K5CrCl8 in No. 65 by HSE06 → largest unsigned sphere-projected magnetic moment among chromium sites 2.79 μB
Sr(VO)2(PO4)2·4H2O in No. 9 by HSE06 → largest unsigned sphere-projected magnetic moment among vanadium sites 0.72 μB, largest unsigned sphere-projected magnetic moment among oxygen sites 0.11 μB
Sr2NdCu2NbO8 in I4/mcm by HSE06 (remark: 4f moments left out) → largest unsigned sphere-projected magnetic moment among copper sites 0.68 μB
CoHfF6 in No. 12 by HSE06 → largest unsigned sphere-projected magnetic moment among cobalt sites 2.65 μB
CaFe5O7 in Cmcm by HSE06 → largest unsigned sphere-projected magnetic moment among iron sites 3.87 μB, largest unsigned sphere-projected magnetic moment among oxygen sites 0.16 μB
Fr2NaUCl6 in No. 225 by HSE06 → largest unsigned sphere-projected magnetic moment among uranium sites 2.71 μB
CoCrO3 in No. 148 by HSE06 → largest unsigned sphere-projected magnetic moment among chromium sites 2.40 μB
Fe2GeI8 in No. 12 by HSE06 → largest unsigned sphere-projected magnetic moment among iron sites 3.85 μB, largest unsigned sphere-projected magnetic moment among iodine sites 0.15 μB
NaCuCoO4 in No. 10 by HSE06 → largest unsigned sphere-projected magnetic moment among copper sites 0.66 μB, largest unsigned sphere-projected magnetic moment among oxygen sites 0.21 μB, largest unsigned sphere-projected magnetic moment among cobalt sites 0.11 μB
SrNi2AsN in No. 63 by HSE06 → largest unsigned sphere-projected magnetic moment among nickel sites 1.02 μB, largest unsigned sphere-projected magnetic moment among nitrogen sites 0.55 μB
Li2FeV(PO4)2 in No. 11 by HSE06 → largest unsigned sphere-projected magnetic moment among iron sites 3.47 μB, largest unsigned sphere-projected magnetic moment among vanadium sites 2.27 μB
Cu2Ti3V(PO4)6 in P1 by HSE06 → largest unsigned sphere-projected magnetic moment among vanadium sites 1.49 μB, largest unsigned sphere-projected magnetic moment among copper sites 0.59 μB
spinel zinc manganite by HSE06 → largest unsigned sphere-projected magnetic moment among manganese sites 3.33 μB
MgIr2O6 in No. 136 by HSE06 → largest unsigned sphere-projected magnetic moment among iridium sites 0.74 μB
Ni2Mn3O8 in No. 12 by HSE06 → largest unsigned sphere-projected magnetic moment among manganese sites 2.61 μB, largest unsigned sphere-projected magnetic moment among nickel sites 1.67 μB
CuZnV2O7 in No. 5 by HSE06 → largest unsigned sphere-projected magnetic moment among copper sites 0.76 μB
Ba3LaMn2O8 in Amm2 by HSE06 → largest unsigned sphere-projected magnetic moment among manganese sites 3.12 μB
Sr4Fe3MoO12 in No. 229 by HSE06 → largest unsigned sphere-projected magnetic moment among iron sites 3.95 μB, largest unsigned sphere-projected magnetic moment among oxygen sites 0.12 μB
RbMgCrF6 in Imma by HSE06 → largest unsigned sphere-projected magnetic moment among chromium sites 2.42 μB
RbMgCo2Br8 in No. 2 by HSE06 → largest unsigned sphere-projected magnetic moment among cobalt sites 2.67 μB, largest unsigned sphere-projected magnetic moment among bromine sites 0.25 μB
Ac3PdO6 in No. 2 by HSE06 → largest unsigned sphere-projected magnetic moment among palladium sites 0.46 μB, largest unsigned sphere-projected magnetic moment among oxygen sites 0.19 μB
V2O4F in No. 9 by HSE06 → largest unsigned sphere-projected magnetic moment among vanadium sites 0.71 μB, largest unsigned sphere-projected magnetic moment among oxygen sites 0.11 μB
CaYTi2O6 in No. 7 by HSE06 → largest unsigned sphere-projected magnetic moment among titanium sites 0.63 μB
CrVO3 in P-1 by HSE06 → largest unsigned sphere-projected magnetic moment among chromium sites 2.43 μB, largest unsigned sphere-projected magnetic moment among vanadium sites 1.51 μB
BaNiScS3 in No. 63 by HSE06 → largest unsigned sphere-projected magnetic moment among nickel sites 0.91 μB
BaPb2MnCl8 in P2/m by HSE06 → largest unsigned sphere-projected magnetic moment among manganese sites 4.51 μB
CrHBr4 in C2/c by HSE06 → largest unsigned sphere-projected magnetic moment among chromium sites 2.92 μB
silver(II) fluorosulfate (AgS2O6F2) in No. 2 by HSE06 → largest unsigned sphere-projected magnetic moment among silver sites 0.59 μB
Yb2CoOsO6 in No. 2 by HSE06 → largest unsigned sphere-projected magnetic moment among cobalt sites 2.58 μB, largest unsigned sphere-projected magnetic moment among osmium sites 0.99 μB, largest unsigned sphere-projected magnetic moment among ytterbium sites 0.95 μB
PaOIBr in No. 160 by HSE06 → largest unsigned sphere-projected magnetic moment among protactinium sites 0.71 μB
C4H16Mn2N2O14P2 in No. 14 by HSE06 → largest unsigned sphere-projected magnetic moment among manganese sites 4.23 μB
CsRb5ZnFeO5 in No. 8 by HSE06 → largest unsigned sphere-projected magnetic moment among iron sites 3.28 μB, largest unsigned sphere-projected magnetic moment among oxygen sites 0.14 μB